When an Ag interstitial (Ag_{i}) in alpha-quartz germanium oxide (lowest-energy structure on the migration pathway) is calculated with hybrid DFT (HSE06) (remark: not checked against measurements), the algebraically smallest eigenvalue of P_ij, the elastic dipole tensor, in the +1 charge state with E_F at the valence-band edge (positive if the crystal expands) is 1.1 eV, the intermediate principal double-force moment of the defect (elastic dipole, positive = expansive), charge +1, Fermi level at the top of the valence band is 2.6 eV and the largest elastic dipole eigenvalue at charge +1, Fermi energy at the valence-band maximum (positive if the lattice expands) is 7.2 eV. When a free-standing 5.01 nm thick (100) film of Ir (iridium) (Fm-3m, no. 225) (26-layer slab at 300 K, current in the [011] direction, from site projections within atomic spheres) is calculated with DFT (r2SCAN), the surface-state fraction G_SS/G of the ballistic conductance (states over 75% localised within 5 Å of the surface) is 1 %. When an N atom (bonded to 4 Ga at 1.88 to 1.98 Å; 3.2 Å from the defect's centre; 1.6 Å into the GaN from the interface at the Ga face (0001) of GaN) at an N vacancy with added F (charge +2; 1.6 Å into the GaN from the interface at the Ga face (0001) of GaN) in a stack of Al0.25Ga0.75N grown pseudomorphically on GaN(0001) is calculated with r2SCAN ΔSCF on HSE06 geometries (remark: atoms' shifts narrowly missed their lab check; one small model of the interface; the alloy is an ordered stand-in), the ΔE_B(N 1s) relative to the same atom in the defect-free system is 0.88 eV. When a C atom (bonded to H and 2 C; one of 5 alike) of intact adsorbed aniline on bare zinc-blende ZnS(110) (coverage 0.82 per nm²) is calculated with PBEsol ΔSCF on r2SCAN+rVV10 geometries (remark: not checked against measurements), the ΔE_B C 1s vs. gas-phase aniline C bonded to H and 2 C, mean over 5 such atoms is 0.17 eV. We ran DD-PBE0 on HSE06 geometries on Re on the Si site (Re_{Si}) in beta-trisilicon tetranitride (charge +2, spin 1/2, about Cs symmetry, nucleus: N with 2 Si at 1.77 to 1.79 Å and 1 Re at 1.85 Å, 1.85 Å from the atom with the most spin) and found that its a_iso(¹⁴N) is -4.24 MHz, its dipolar hyperfine coupling T of ¹⁴N (A∥ = A_iso + 2T) is 2.25 MHz, its ¹⁴N quadrupole coupling constant e²qQ/h is 0.83 MHz and its ∫(ρ↑ − ρ↓) dV over the atom's Voronoi cell is 0.022 electrons. We ran transition-state theory on HSE06-D3(BJ)//r2SCAN+rVV10 with a ωB97M-V cluster correction on the etch step (*Ge)(*Si)GeF2 + HF(g) → (*Ge)GeF3 + *SiH (HF breaking the Ge-Si back bond; once the site has reacted with 1 HF) on (2×1)-reconstructed Si0.5Ge0.5(100) surface with each dimer atom terminated by one hydrogen atom (at the Ge coordinated before reaction to two F (1.75, 1.77 Å), one Si (2.39 Å) and one Ge (2.43 Å), the 2.39 Å bond breaking, 1.22 nm² cell) (remark: r2SCAN+rVV10 missed its lab check on barriers; one random arrangement of the alloy) and found that its log₁₀[r(1 Torr, 25 °C)/s⁻¹] for reaction from the gas phase (r per free site) is -26.1, its log₁₀[r(1 Torr, 250 °C)/s⁻¹] for reaction from the gas phase (r per free site) is -13.6, its log₁₀[r(1 Torr, 600 °C)/s⁻¹] for reaction from the gas phase (r per free site) is -6.8, its log base 10 of the per-second reaction rate constant of the adsorbed species at 25 °C is -22.4, its log base 10 of the per-second reaction rate constant of the adsorbed species at 250 °C is -7.5 and its log base 10 of the per-second reaction rate constant of the adsorbed species at 600 °C is 0.4. When the reaction 1/2 [Cu(Me-amd)]2(g) + [Al(CH3)2Cl]2(g) → Cu(s) + Al(Me-amd)Cl2(g) + Al(CH3)3(g) + CH3(g) (Me-amd: N,N'-dimethylacetamidinate) is calculated with optB88-vdW//rev-vdW-DF2 (remark: this method missed its lab check, putting depositions too far uphill), the ΔE_el for the reaction is 1.18 eV, the ΔG at 200 °C with each gas at 1 bar is -0.23 eV, the ΔG at 300 °C with each gas at 1 bar is -0.49 eV and the ΔG at 400 °C with each gas at 1 bar is -0.75 eV. When the protonolysis channel of the gas-phase NbF5 + CH3C(O)OH reaction leading to Nb(CH3C(O)O)F4 + HF is calculated with transition-state theory with Eckart tunneling on ωB97M-V//ωB97X-D3(BJ) (remark: this method missed its lab check on rates; overstated, as the saddle lies below the reactants), the log10(k_∞/k_coll) at 100 °C is -4.5, the log10(k_∞/k_coll) at 200 °C is -4.7, the log10(k_∞/k_coll) at 300 °C is -4.8 and the log10(k_∞/k_coll) at 400 °C is -4.9. We ran RPBE on r2SCAN geometries on the recoil ejection of Hf from the surface of rearranged form of bare monoclinic HfO2(001), then modified (O replaced by S: 11.4 per nm²) (kick along the outward normal to the Hf atom, which has 2 Hf-O and 5 Hf-S bonds to the surface and lies 1.36 Å below the highest atom, 1.06 nm² cell at 0 K) (remark: not checked against measurements) and found that its energy to remove a neutral Hf atom to infinity without relaxation is 15.88 eV. When amorphous SiBCN with 8% H and one added Sn atom (Fermi level in the centre of the gap) is calculated with DFT (r2SCAN) (remark: not checked against measurements; the glass is a bond-switching model; no lower charge was tried; the guest binds to a flaw of the glass in some cells), the q of the most stable charge state is 0.00 e. We ran RPBE//rev-vdW-DF2 on SiH4* → SiH3* + H* on I-precovered, Si-terminated TaSi2(10-12) (6.5 I/nm²) (supercell area of 1.53 nm²) (remark: the surface itself rearranges; an adsorbed state may be short-lived; the barrier may be far too high, as the path may not begin at the reactant's lowest pose; the layer rearranges into a higher form than its reference, and a lower one may exist; the search may have missed a lower arrangement of the layer; getting through the layer probably has a higher barrier) and found that its E_a from the adsorbed reactant is 1.81 eV. When the reaction SiH3CH3* → SiH2CH3* + H* on Si-terminated tetragonal MoSi2(112) precovered with 1.8 C6H6 per nm² (1.65 nm² cell) is calculated with RPBE//rev-vdW-DF2 (remark: the clean surface's cell may differ in width), the coverage-induced shift of the transition-state energy from its clean-surface value, both relative to the gas phase is 0.24 eV.